First-principles data

Task: estimate the r²SCAN+rVV10 result for a surface O atom (bonded to 2 Zr; accepting an H bond from O; 0.3 Å below the surface's top heavy atom; one of 4 alike) of hydroxylated monoclinic ZrO2 (001) facet with 7.5 μ-OH groups per nm².
Answer: shortest bond length O-Zr 1.96 Å, longest bond length O-Zr 2.02 Å and hydrogen-bond length from H to its acceptor (accepted from O) 2.07 Å